First-principles data

HSE06 gives interstitial C near the interface of SiO2 on the polar faces of 4H-SiC (6.8 Å into the 4H-SiC from interface 1, the Si face, (0001), of 4H-SiC against SiO2, bonded to 1 C + 2 Si at charge +2, bonded to 1 C + 3 Si at charge -2) (remark: one site in one model; this method missed its lab check) a Fermi contact term of the C-13 hyperfine interaction on the highest-spin-density atom, charge state 0 of 20.4 MHz.